## cadmoselite (CdSe), Gd substituting for Cd
DD-RSH-CAM results
distance from the Gd atom to its nearest neighbour, Se (charge +1): 2.75 Å
displacement of the Gd atom from the lattice site (charge +1): 0.07 Å